Calculated properties

Compound	Symmetry	System	Functional	Remark	Result
gas-phase reaction NbEt5 + H2O → NbEt4(OH) + C2H6	-	-	transition-state theory on CCSD(T)//PBE0-D3(BJ)	not checked against measurements; the barrier from the reactants' complex may be much higher	log10(k′/s⁻¹), with k′ the pseudo-first-order rate constant at 100 Pa co-reactant and 200 °C -0.9; log10(k′/s⁻¹), with k′ the pseudo-first-order rate constant at 100 Pa co-reactant and 300 °C -0.4; log10(k′/s⁻¹), with k′ the pseudo-first-order rate constant at 100 Pa co-reactant and 400 °C 0.0
interstitial H near the interface of monoclinic HfO2(001) on amorphous SiO2	-	4.7 Å into the monoclinic HfO2 from interface 1, bonded to 1 O at charge +1, bonded to 3 Hf at charge -1, Fermi level at the VBM of monoclinic HfO2, against H2 molecules	HISS	one site in one model; the H stays a proton, with its electrons on the stack's own atoms; not checked against measurements	defect formation energy in charge state 0 2.82 eV
zinc-blende CdS	F-43m	interstitial Mo (Mo_i)	r²SCAN	the spin is unsure; a lower state may be missing	unpaired electron number in the q = +4 state 2; unpaired electron number in the q = +3 state 3; unpaired electron number in the q = +2 state 4; unpaired electron number in the q = +1 state 5; Mo site-projected magnetic moment inside the PAW augmentation sphere, defect charge +4 1.57 Bohr magnetons; Mo site-projected magnetic moment inside the PAW augmentation sphere, defect charge +3 2.52 Bohr magnetons
bare (10-10) face of AlN	-	Cl atom (bonded to 2 Al of the surface) of reacted AlCl3 (split into AlCl2 (on Al and N) and Cl (on Al)), coverage 1.08 per nm²	PBEsol ΔSCF on r²SCAN+rVV10 geometries	not checked against measurements; other products may be lower	Cl 2p3/2 CLS vs. Al-bonded Cl in gas-phase AlCl3 -2.69 eV
amorphous SiO2 with 4.1 OH per nm²	-	reaction PhPO3H2 → C6H6O3P* + H* (by O-H scission, opening one of the surface's Si-O bonds; PhPO3H2 = phenylphosphonic acid), 1.45 nm² cell, gas at 10 Pa	transition-state theory on optB88-vdW//r²SCAN+rVV10	r2SCAN+rVV10 missed its lab check on sticking probabilities; one patch of a glass that a learned potential made; the slab has a lower form; with estimated vibrations	log10 of the rate constant from the adsorbed state in s⁻¹ at 250 °C -0.8
rutile TiO2	P42/mnm	interstitial H, charge +1, atom: O with 1 H at 0.98 Å and 3 Ti at 2.11 to 2.13 Å, 1.0 Å from the defect	r²SCAN ΔSCF	such values missed their lab check; r2SCAN's shift here is within 25% of that measured for like bonds	O 1s core-level shift relative to the perfect crystal 1.68 eV; O 1s initial-state CLS vs. defect-free bulk 0.74 eV; screening contribution to the O 1s binding-energy shift with respect to the pristine crystal 0.94 eV
unsupported 5-cation-layer (111) slab cleaved from ferroelectric o-Hf0.5Zr0.5O2 (Pca21)	-	polar axis c, Hf and Zr in alternate planes, at +1.5% biaxial strain, with 1 × (OH⁻ added on the positive face and H⁺ added on the negative face) per 47 Å² cell	LDA on r²SCAN+rVV10 geometries	not checked against measurements	surface energy σ (mean of both faces, relative to the equally strained crystal and free H2O at 0 K) 1.22 J/m^2; energy relative to the bulk monoclinic (P21/c) phase without strain and free H2O at 0 K 436.0 meV per cation; energy of the corresponding bulk at the same strain with respect to unstrained monoclinic (P21/c) bulk 79.2 meV per cation; ΔE_rxn per pair of charges added to the faces (clean-slab reference, H2O consumed, exothermic if negative) -2.124 eV
MnP-type PtSi(010) with a flat, clean surface	-	134 Å² surface cell	PBEsol + Boltzmann transport	the same calculation in r2SCAN missed its lab check on pure metals	complement of the specularity parameter, 1 - p (0 for specular scattering) 0.293; surface-scattering contribution to the resistivity–thickness product per surface, thick-film limit, averaged over current directions 8.75 μΩ cm nm; resistivity size-effect coefficient per surface, Δρ × t, thick-film limit, transport along [100] 11.36 μΩ cm nm; resistivity size-effect coefficient per surface, Δρ × t, thick-film limit, transport along [001] 6.24 μΩ cm nm; pre-relaxation diffuseness 1 - p of electron scattering (0 if perfectly specular) 0.286; slope of film resistivity versus inverse thickness per surface, thick-film limit, if surface scattering were fully diffuse 29.93 μΩ cm nm
bare (110) face of tungsten	-	reaction Ru(tmm)(CO)3 → C7H5O3Ru* + H* (by C-H scission; Ru(tmm)(CO)3 = tricarbonyl(trimethylenemethane)ruthenium) at a full inhibitor layer of aniline (bound by aniline → C6H6N* + ½ H2; 2.0 per nm²), 1.48 nm² cell	rev-vdW-DF2//r²SCAN+rVV10	not checked against measurements; no path to this product was searched	reaction energy to the adsorbed products, relative to the separated reactants -1.97 eV
ZnInGaO4	R3m	Ce on Zn's site	DD-RSH-CAM	not checked against measurements	luminescence band width at 300 K for capture of a hole by the defect with charge +1 0.77 eV
coherently strained Pt on Hf(0001)	-	1 monolayer	r²SCAN+rVV10	the slab's magnetism may be an artefact	work function 4.31 eV; d_min between first-ML atoms and substrate Hf 2.66 Å; size of the outermost atomic layer's Hirshfeld spin moment, per atom 0.00 Bohr magnetons; d-band centre of the outermost atomic layer, referenced to the Fermi energy -2.57 eV
oxygen vacancy in TiN(001)/m-HfO2(010)/TiN(001) stack (+7.5 O/nm²)	-	9.2 Å from the electrode's outer plane at interface 2, in the monoclinic HfO2, at a site bonded to 3 Hf, 9.4×10¹³ per cm²	r²SCAN	one site in one model; another charge is nearly as low	charge state at the electrode Fermi level 1 e; electron transfer to the electrode from the defect (QTAIM/Bader), number of electrons 0.34; nearest Hf-Hf distance spanning the vacancy 3.42 Å
C14 HfAl2	-	-	r²SCAN+rVV10//rev-vdW-DF2	not checked against measurements	formation free energy at 200 °C including harmonic vibrational contributions -0.487 eV atom⁻¹; formation free energy at 300 °C including harmonic vibrational contributions -0.481 eV atom⁻¹; formation free energy at 400 °C including harmonic vibrational contributions -0.475 eV atom⁻¹
borosilicate glass with four B to 15 Si (modelled as Si30B8O72)	-	reaction Si-O + HF → Si-F + H-O of one molecule with one Si-O bond, at one 1.61 Å bond picked as typical, with the attacked Si bonded to 4 O, and the leaving O to 2 Si at an angle of 148° to the bond	r²SCAN+rVV10	the glass is a bond-switching model	zero-point energy correction to the pre-reaction complex energy (relative to the free gas and the empty glass) 0.07 eV; transition-state ΔZPE with respect to the free molecule and the bare glass 0.02 eV; zero-point vibrational energy correction to the reaction energy (isolated molecule and bare glass as reactants) 0.11 eV
β-Ga2O3	-	C-F pair (C_O–F_O), charge 0, spin 1/2, on the O site with 3 Ga at a mean 1.91 Å and the O site with 3 Ga at a mean 1.87 Å, about C1 symmetry, nucleus: Ga with 1 C at 1.87 Å and 3 O at 1.87 to 1.90 Å, 1.87 Å from the atom with the most spin	HSE	this charge is never the stable one; the isotropic part lacks core polarization	isotropic hyperfine parameter a(⁶⁹Ga) -185 MHz; ⁶⁹Ga anisotropic hyperfine parameter b (A∥ = a + 2b) 6.71 MHz
dissociation of adsorbed C2H2 into 2 adsorbed CH on Ir(111) at a B precoverage of 23.3 nm⁻²	-	1.03 nm² cell	RPBE//rev-vdW-DF2	the saddle has no imaginary mode on a rigid slab; the surface itself rearranges; the layer rearranges into a higher form than its reference, and a lower one may exist; the search may have missed a lower arrangement of the layer	transition-state energy relative to the gas-phase reactant -1.87 eV
single Na atom on S-deficient freestanding monolayer 1T-ZrS2, with a closest pair of S atoms removed from the top and bottom surfaces	-	at the transition state for passing through	r²SCAN+rVV10	-	magnitude of z relative to the sheet midplane 1.88 Å; q_Bader(Na) 0.88 e; Hirshfeld moment on Na 0.00 Bohr magnetons; net spin moment 1 Bohr magnetons; minimum Na–S distance 2.72 Å; minimum Na–Zr distance 3.50 Å
ScCu2	I4/mmm	-	RPBE + Boltzmann transport with electron-phonon scattering	the same calculation in r2SCAN missed its lab check	phonon-limited electrical resistivity along a at 295 K 11.9 μΩ-cm; electron-phonon resistivity at 295 K along [001] 12.8 μΩ-cm; phonon-limited ρ (295 K, from direction-averaged σ) 12.2 μΩ-cm; phonon-limited electron mean free path at 295 K, calculated as ρλ divided by the phonon-limited resistivity 11.6 nm
V_O in amorphous In-Ga-Zn-O (In:Ga:Zn = 1:1:4 at. ratio)	-	156-atom sample no. 5	r²SCAN + transition-state theory	a learned potential made the glass; not checked against measurements; corrected for the glass's own relaxation	E_a of defect diffusion in charge state +2, 100–400 °C 1.23 eV; log10 D_0 (cm²/s), q = +2, 100–400 °C -1.8
vacant O site near the boundary between non-crystalline Al2O3 and non-crystalline In3GaZn2O8	-	2.2 Å into the amorphous Al2O3 from interface 1, total charge +2, reaction: H in the O vacancy + H on a nearby anion → the vacancy + H2	r²SCAN	one path at one site in one model; the reactants have a lower arrangement; not checked against measurements	forward reaction barrier 0.82 eV; ΔE = E_final − E_initial 0.68 eV
wurtzite AlN with Ga on 4.17% of the cation sites and Y on 4.17% of the cation sites	-	stress-free, one quasi-random Al44Ga2Y2N48 cell	r²SCAN+rVV10	-	average volume per cation 21.35 Å^3; c/a axial ratio 1.598; mean internal coordinate u 0.3824
ZrO2:Ce (Pca2₁, Ce on 6.25% of cation sites)	-	clamped to the polar phase's (111) plane at +2% biaxial strain, in its own lowest orientation, one quasi-random Zr30Ce2O64 cell	HSE06 on r²SCAN+rVV10 geometries	not checked against measurements	calculated band gap E_g (counting any defect levels) 3.90 eV
gaseous Fe(CO)3(SMe2)⁻	-	anion of: tricarbonyl(dimethyl sulfide)iron	ωB97M-V//ωB97X-D3(BJ)	-	ground-state spin multiplicity (2S + 1) 2
the aqueous equilibrium [Ga(H2O)6]³⁺ + C3H6NO2⁻ ⇌ [Ga(C3H7NO2)(OH)(H2O)4]²⁺ + H2O	-	ligand, in any protonation state: β-alaninate	LC-ωPBE-D3(BJ)/SMD//B3LYP-D4 with no outer waters	the same calculation in ωB97M-V/SMD missed its lab check; the method's mean absolute error on like measurements is 8.8 log units	log stability constant (log₁₀ K) at 25 °C 23.2
indium atom replacing molybdenum in a free-standing 2H-MoS2 monolayer	-	-	r²SCAN+rVV10 + spin-orbit coupling	its spin or shape changed in this method; such values missed their lab check	charge-state transition level (0/-1) referenced to the VBM 1.08 eV; charge-state transition level (0/-1) under the CBM 0.65 eV; (0/-1) charge transition level relative to the vacuum level -5.05 eV; charge-state transition level (-1/-2) referenced to the VBM 2.02 eV; charge-state transition level (-1/-2) under the CBM -0.29 eV; (-1/-2) charge transition level relative to the vacuum level -4.11 eV
bare Mo(110)	-	surface Mo atom (bonded to 10 Mo, and to F of the adsorbate; level with the adsorbate-free surface's top heavy atom; one of 6 alike) beside reacted XeF2 (split into Xe (on Mo) and 2 × F (on Mo)), coverage 0.89 per nm²	r²SCAN ΔSCF on r²SCAN+rVV10 geometries	its lab check passed, but had no case like this; other products may be lower	molybdenum 3d5/2 electron binding energy below the Fermi level after calibration against a single experimental peak 227.80 eV; binding energy offset of the molybdenum 3d5/2 photoemission peak from the substrate's own peak -0.10 eV; initial-state term of ΔE_B(Mo 3d5/2) relative to the substrate line 0.07 eV; Mo 3d5/2 final-state shift vs. the substrate line -0.17 eV
Ga-Zn-O in the amorphous phase (Ga:Zn at. ratio 1:1)	-	O atom (bonded to 1 Ga and 3 Zn; 2.64 Å from the defect) at an O vacancy holding two H (charge 0; as two H on metals; the missing O was bonded to 2 Ga and 1 Zn; nearest metals Ga at 1.8 Å, Zn at 1.9 Å, Ga at 2.2 Å, Zn at 3.2 Å and Ga at 3.2 Å)	HSE06 on r²SCAN geometries	such values missed their lab check; a learned potential made the glass	¹⁷O C_Q -3.14 MHz
Si(100)-(2×1) surface with every surface dimer terminated by one F per atom	-	etch step F(g) → F (on its neighbour Si), with the surface's Si-Si parted (the first reaction of F• near the Si-Si back bond of (*Si)2(*SiF)SiF), 1.18 nm² cell	HSE06-D3(BJ)//r²SCAN+rVV10 with a CCSD(T) cluster correction	not checked against measurements	ΔE from the separated reactants to the product -3.11 eV
non-crystalline In–Ga–Zn oxide with [In]:[Ga]:[Zn] = 3:1:2	-	O atom (neighbours Zn at 1.97 Å (which has 4 O), Zn at 2.02 Å (4 O), In at 2.08 Å (5 O), Zn at 2.10 Å (5 O); 2.47 Å from the defect) at an O vacancy (charge +2; the missing O was bonded to 2 In and 2 Zn; nearest metals Zn at 2.1 Å, In at 2.4 Å, In at 2.5 Å, Zn at 2.5 Å and In at 3.2 Å), 1 eV broadening, energy scale calibrated to ZnO's measured peak	r²SCAN with a full core hole	not checked against measurements; a learned potential made the glass	cross section at the 1st of 3 maxima in the O K-edge NEXAFS spectrum 0.94 Mb; oxygen K-edge photoabsorption cross section at peak 2 of 3 0.66 Mb; peak absorption cross section σ_peak at the oxygen K edge (3rd peak out of 3) 0.52 Mb
gas-phase dissociative ionization e⁻ + SnEt2 → SnEt⁺ + C2H5 + 2 e⁻	-	-	r²SCAN-D4//ωB97X-D3(BJ)	not checked against measurements	thermodynamic threshold energy at 0 K 8.72 eV
Zn	P6_3/mmc	slip by 1/3[2-1-10] on the (0001) plane	r²SCAN	not checked against measurements	γ_us (normal relaxation only) 274 mJ/m²; normalized displacement at the GSFE curve maximum, with atoms relaxed only normal to the fault plane 0.5; ideal shear strength (atoms relaxed only normal to the slip plane) 3.89 GPa
a single Cu adatom on one layer of pseudomorphic Cu on Ta(110)	-	-	r²SCAN+rVV10	this method missed its lab check on metal adatoms; the adatom is metastable, as it's lower once it enters or rearranges the surface; the adatom is partly embedded, or the surface buckles under it; the added element's arrangement is assumed	adsorption energy referenced to the isolated gas-phase atom (negative if bound) -4.052 eV